Simulation summary

HSE06 predicts that Ir5Rh (space group Amm2) has a calculated band gap of 0.0 eV.
BEEF-vdW predicts that Sr$_6$CuAg$_5$Zn$_6$ (space group P$\bar{6}$2m) (remark: doubtful: it includes the strain energy of another functional's geometry) has an energy of mixing from SrAgZn and SrCuZn in the P-62m structure of -3.298 meV/atom.